DFT results

At the CHGNet 0.3.0 (machine-learned potential) level, rock salt ZrN [Fm-3m] ((001)-plane biaxial strain: -3%) shows a lowest optical phonon at the zone centre (negative if imaginary) of 217.4 cm⁻¹. According to RPBE+SOC, rock salt ZrC [Fm-3m] has a computed band gap of 0.00 eV.